DFT results

Crystal, Symmetry, Method, Electronic density of states near the Fermi level (within about 0.2 eV) [states/eV per atom], Unscreened plasma energy averaged over polarisation directions [eV], "ħω_p,ab [eV]", Direction-averaged ρλ [10⁻¹⁶ Ω m²], Basal-plane ρλ [10⁻¹⁶ Ω m²]
Ta2Si, P4/nmm, DFT-r2SCAN, 0.461, 4.797, 5.230, 12.86, 11.34